According to r2SCAN, tetragonal CoRhPt$_2$ (space group No. 99) has a real dielectric function ε$_1$(633 nm) of -22 and an imaginary part of the dielectric constant at a wavelength of 633 nm of 26.

According to r2SCAN, rhombohedral Li$_2$GdIO$_6$ (space group No. 148) has a Gd-site μ$_{spin}$ magnitude (incl. SOC) of 6.83 μ_B and a total spin magnetization with SOC of 6.97 μB per formula unit.

At the r2SCAN+U+rVV10 level, monoclinic Fr$_6$Co$_2$O$_5$ (space group No. 8) shows an average Fr Bader charge of 0.79 e, an average Co Bader charge of 1.04 e and an average O Bader charge of -1.36 e.

At the HSE06 level, barylite-2O BaBe$_2$Si$_2$O$_7$ shows a calculated direct band gap of 7.61 eV and a bandgap calculated with spin–orbit coupling (SOC) of 7.60 eV.

At the r2SCAN+rVV10 level, monoclinic TlBeGaCl$_4$ (space group No. 11) shows a volume per atom of 24.5 Å³ per atom.

According to r2SCAN, Gd2Fe17N3 (space group R-3m) has an unscreened plasma frequency of 1.95 eV, a root-mean-square Fermi velocity of 2.14 ×10⁵ m/s, a ρ$_{0λ}$ product of 31.1 ×10⁻¹⁶ Ω m², a lowest free-carrier plasma energy of 1.89 eV, a largest principal value of ω$_p$ of 2.08 eV and a resistivity–mean free path product along the best axis of 28.9 ×10⁻¹⁶ Ω m².

At the r2SCAN+rVV10 level, HgS (space group Pmmn) shows a shear modulus of 9.2 GPa, a Young's modulus E of 24.8 GPa, a Poisson ratio (ν) of 0.35, a D$_{calc}$ of 7.68 g cm⁻³, a bulk modulus B of 22.6 GPa and a universal anisotropy index (5G_V/G$_R$ + K$_V$/K$_R$ − 6) of 2.1. Experiment gives HgS (cinnabar) a bulk modulus of 19.4 GPa (isothermal, powder XRD). Experiment gives HgS (cinnabar, P3121) a density of 8.187 g/cm³ (298 K, X-ray density).

At the r2SCAN+rVV10 level, monoclinic MnGeTe$_4$ (space group No. 10) shows a shear modulus of 13.0 GPa, a Young's modulus E of 34.6 GPa, a Poisson ratio (ν) of 0.33, a D$_{calc}$ of 6.44 g cm⁻³, a bulk modulus B of 29.4 GPa and a universal anisotropy index (5G_V/G$_R$ + K$_V$/K$_R$ − 6) of 1.7.

At the r2SCAN level, cubic Mg$_2$NiCu (space group No. 225) shows a shear modulus of 40.6 GPa, a Young's modulus E of 105 GPa, a Poisson ratio (ν) of 0.30, a D$_{calc}$ of 4.92 g cm⁻³, a bulk modulus B of 87.3 GPa and a universal anisotropy index (5G_V/G$_R$ + K$_V$/K$_R$ − 6) of 3.1.

At the r2SCAN level, tetragonal ScZr$_2$Ni$_9$ (space group No. 123) shows a L* of 84, a CIE 1976 a* coordinate of 1, a b* (CIELAB color) of 3 and a chroma in the CIE L*a*b* colour space of 3.

At the r2SCAN level, tetragonal LaRh$_2$Si$_2$ (space group No. 139) shows a B$_0$ of 130 GPa.

According to r2SCAN, orthorhombic Ca$_6$Ir$_2$Au (space group No. 71) has a 5d-projected electron count per Ir site in the occupied bands of 8.8, a barycentre of the filled part of the Ir 5d band referenced to the Fermi energy of -2.05 eV, a 5d-projected electron count per Au site in the occupied bands of 9.8 and a barycentre of the filled part of the Au 5d band referenced to the Fermi energy of -4.47 eV.